Calculated properties

When LaH3 (Fm-3m) is measured, the density is 5.36 g/cm³ (face-centred cubic). Calculations on cubic LaH₃ with r2SCAN+rVV10 yield a mass density of 5.50 g cm⁻³, a decomposition energy (negative if stable) of -32 meV per atom and an E_coh per atom of 3.51 eV atom⁻¹.

With r2SCAN+rVV10, we obtain for NaRu₃P₃ (I4/mmm, tetragonal) a mass density of 6.24 g cm⁻³, a decomposition energy (negative if stable) of 41 meV per atom, an E_coh per atom of 5.18 eV atom⁻¹ and a DOS(E_F) of 0.42 per eV per atom.

With DFT-r2SCAN, we obtain for Ag₂HgO₂ (P4₁2₁2, tetragonal) a mass density of 9.19 g cm⁻³, a decomposition energy (negative if stable) of -19 meV per atom and an E_coh per atom of 2.65 eV atom⁻¹.

With r2SCAN+U+rVV10, we obtain for BaSrFe₂O₄ (I4̄2m, tetragonal) a mass density of 5.64 g cm⁻³ and a decomposition energy (negative if stable) of 71 meV per atom.

With DFT-r2SCAN, we obtain for RbBaCoH₆ (F4̄3m, cubic) a mass density of 3.79 g cm⁻³, a decomposition energy (negative if stable) of -33 meV per atom and an E_coh per atom of 2.84 eV atom⁻¹.

With DFT-r2SCAN, we obtain for Cs2KScF6 (Fm-3m) a mass density of 3.99 g cm⁻³, a decomposition energy (negative if stable) of -42 meV per atom and an E_coh per atom of 4.75 eV atom⁻¹.

Calculations on Sr₃PuN₄ (Fmm2, orthorhombic) with DFT-r2SCAN yield a mass density of 6.68 g cm⁻³, a decomposition energy (negative if stable) of 3 meV per atom and an E_coh per atom of 4.51 eV atom⁻¹.

Calculations on SrMgSnF₆ (Pmn2₁, orthorhombic) with r2SCAN+rVV10 yield a mass density of 4.30 g cm⁻³, a decomposition energy (negative if stable) of 23 meV per atom and an E_coh per atom of 4.91 eV atom⁻¹.

With DFT-PBE, we obtain for Na₄MgMn₃As₄ (P4̄2m, tetragonal) a mass density of 3.84 g cm⁻³, a decomposition energy (negative if stable) of 31 meV per atom and an E_coh per atom of 2.89 eV atom⁻¹.

Calculations on Ba5Au4P5 (R-3m) (no spin) with DFT-PBE yield a mass density of 7.04 g cm⁻³, an E_coh per atom of 3.69 eV atom⁻¹ and a DOS(E_F) of 0.51 per eV per atom.

With DFT-r2SCAN, we obtain for Y₂Ir₃Si₅ (Cmc2₁, orthorhombic) a mass density of 9.04 g cm⁻³, a decomposition energy (negative if stable) of 154 meV per atom, an E_coh per atom of 6.19 eV atom⁻¹ and a DOS(E_F) of 0.33 per eV per atom.

With DFT-PBE, we obtain for CeY₂Si₂ (P4/mbm, tetragonal) a mass density of 5.21 g cm⁻³, a decomposition energy (negative if stable) of 100 meV per atom, an E_coh per atom of 4.97 eV atom⁻¹ and a DOS(E_F) of 1.96 per eV per atom.

Calculations on AcCl₂F (P6₃/mmc, hexagonal) with optB86b-vdW yield a mass density of 5.26 g cm⁻³ and a decomposition energy (negative if stable) of 39 meV per atom.

With DFT-PBE, we obtain for DyCo₂Ge₂ (I4/mmm, tetragonal) a mass density of 8.93 g cm⁻³, a decomposition energy (negative if stable) of -83 meV per atom and a DOS(E_F) of 0.61 per eV per atom.

With DFT-r2SCAN, we obtain for BaCd₂ (Fd3̄m, cubic) a mass density of 6.58 g cm⁻³, a decomposition energy (negative if stable) of 62 meV per atom, an E_coh per atom of 1.71 eV atom⁻¹ and a DOS(E_F) of 1.05 per eV per atom.

In experiments on MoO2F2 (phase not stated), the density is 3.494 g/cm³ (298 K). Calculations on MoO2F2 (Fmm2) with r2SCAN+D4 yield a mass density of 4.27 g cm⁻³ and a decomposition energy (negative if stable) of -29 meV per atom.

With DFT-r2SCAN, we obtain for CsAlF₃ (Fm3̄m, cubic) a mass density of 4.09 g cm⁻³, a decomposition energy (negative if stable) of 310 meV per atom and an E_coh per atom of 4.41 eV atom⁻¹.

Calculations on KCo₂In₉ (P6/mmm, hexagonal) with DFT-r2SCAN yield a mass density of 7.04 g cm⁻³, a decomposition energy (negative if stable) of -1 meV per atom, an E_coh per atom of 2.77 eV atom⁻¹ and a DOS(E_F) of 0.22 per eV per atom.

With r2SCAN+U, we obtain for CdMnCrO4 (C2/c) a mass density of 5.77 g cm⁻³ and a decomposition energy (negative if stable) of 6 meV per atom.

Calculations on RbMnFeS₃ (Pnna, orthorhombic) with DFT-r2SCAN yield a mass density of 3.24 g cm⁻³, a decomposition energy (negative if stable) of 34 meV per atom and an E_coh per atom of 3.96 eV atom⁻¹.

With DFT-r2SCAN, we obtain for NaPtPb (P4/nmm) a mass density of 9.36 g cm⁻³, an E_coh per atom of 3.51 eV atom⁻¹ and a DOS(E_F) of 0.323 per eV per atom.

With DFT-r2SCAN, we obtain for Mo₆Co₆C (Fd3̄m, cubic) a mass density of 9.69 g cm⁻³, a decomposition energy (negative if stable) of 33 meV per atom, an E_coh per atom of 5.36 eV atom⁻¹ and a DOS(E_F) of 0.70 per eV per atom.

With DFT-r2SCAN, we obtain for MnZrO₃ (R3c, rhombohedral) a mass density of 5.32 g cm⁻³, a decomposition energy (negative if stable) of 42 meV per atom and an E_coh per atom of 6.45 eV atom⁻¹.

With DFT-r2SCAN, we obtain for Mn₂Fe₄AlS₈ (C2, monoclinic) a mass density of 3.35 g cm⁻³, an E_coh per atom of 4.25 eV atom⁻¹ and a DOS(E_F) of 0.513 per eV per atom.

With r2SCAN+rVV10, we obtain for RbSbBr6 (R-3) a mass density of 4.38 g cm⁻³, a decomposition energy (negative if stable) of 18 meV per atom and an E_coh per atom of 2.45 eV atom⁻¹.

With DFT-r2SCAN, we obtain for Fr₅Zr₂Br₂F₁₁ (C2/m, monoclinic) a mass density of 4.86 g cm⁻³ and a decomposition energy (negative if stable) of 36 meV per atom.

Calculations on NaV₂O₄ (Ama2, orthorhombic) with r2SCAN+U yield a mass density of 4.48 g cm⁻³ and a decomposition energy (negative if stable) of 24 meV per atom.

Calculations on V₂CoB₅ (Cmcm, orthorhombic) with DFT-r2SCAN yield a mass density of 5.78 g cm⁻³, a decomposition energy (negative if stable) of 0 meV per atom, an E_coh per atom of 6.29 eV atom⁻¹ and a DOS(E_F) of 0.38 per eV per atom.

With r2SCAN+rVV10, we obtain for LiAuI₄ (C2/c, monoclinic) a mass density of 5.60 g cm⁻³, a decomposition energy (negative if stable) of 49 meV per atom and an E_coh per atom of 2.33 eV atom⁻¹.

When CoF2 (P42/mnm) is measured, the cohesive energy is 4.37 eV per atom (heats of formation). When CoF2 (tetragonal, P42/mnm) is measured, the density is 4.46 g/cm³. Calculations on CoF₂ (P3̄m1, trigonal) with r2SCAN+rVV10 yield a mass density of 4.55 g cm⁻³, a decomposition energy (negative if stable) of 95 meV per atom and an E_coh per atom of 4.42 eV atom⁻¹.

With DFT-r2SCAN, we obtain for Ca₄Fe₄O₁₁ (Pm, monoclinic) a mass density of 4.30 g cm⁻³ and an E_coh per atom of 5.39 eV atom⁻¹.

Calculations on OsNF₅ (P1̄, triclinic) with DFT-r2SCAN yield a mass density of 4.84 g cm⁻³ and an E_coh per atom of 4.07 eV atom⁻¹.